DFT results

We ran SevenNet-0+D3(BJ) (machine-learned potential) on monoclinic ordered CuAlSi₀.₅Ge₀.₅Se₄ [C2] (remark: without LO-TO splitting) and found that its highest zone-center phonon frequency is 378 cm-1.

We ran MACE-MPA-0 (machine-learned potential) on monoclinic intermetallic Fe₂Co₅Ni₃ [C2/m] (remark: without LO-TO splitting) and found that its highest zone-center phonon frequency is 237 cm-1.

We ran DFT (LDA) on tetragonal ordered Sn₀.₁₂₅Si₀.₈₇₅ [I4̄2m] (cell parameters taken from GeSi₇) (remark: without LO-TO splitting) and found that its highest zone-center phonon frequency is 544 cm-1.

We ran rVV10 on C10H8I2N2Pt [C2/c] (remark: without LO-TO splitting) and found that its highest zone-center phonon frequency is 3122 cm-1.

When cubic I6 Rb2 Se1 [Fm3̄m] is calculated with PET-MAD-S 1.6 (machine-learned potential) (remark: without LO-TO splitting), the highest zone-center phonon frequency is 183 cm-1.

We ran HSE06+D3(BJ) on triclinic C₁₄H₁₆Ag₂N₆O₈ [P1̄] (remark: without LO-TO splitting) and found that its highest zone-center phonon frequency is 3260 cm-1.

When LiBa2CuO4 [P4/mmm] is calculated with MACE-MPA-0 (machine-learned potential) (remark: without LO-TO splitting), the highest zone-center phonon frequency is 481 cm-1.

We ran SevenNet-l3i5 (machine-learned potential) on trigonal intermetallic Ni₂Cu₇ [P3̄1m] (remark: without LO-TO splitting) and found that its highest zone-center phonon frequency is 248 cm-1.

We ran PET-MAD-S 1.6 (machine-learned potential) on orthorhombic intermetallic TlNa₂Bi [Pmmn] (remark: without LO-TO splitting) and found that its highest zone-center phonon frequency is 163 cm-1.

We ran MACE-MPA-0 (machine-learned potential) on rhombohedral ordered CdSe₀.₁₂₅Te₀.₈₇₅ [R3m] (remark: without LO-TO splitting) and found that its highest zone-center phonon frequency is 171 cm-1.

We ran PET-OMat-S (machine-learned potential) on monoclinic molybdenum titanium tin selenide MoTiSn₂Se₈ [C2/m] (remark: without LO-TO splitting) and found that its highest zone-center phonon frequency is 255 cm-1.

When tetragonal Ga4 Ge1 Sb2 Se1 [I4̄2m] is calculated with PET-MAD-S 1.6 (machine-learned potential) (remark: without LO-TO splitting), the highest zone-center phonon frequency is 271 cm-1.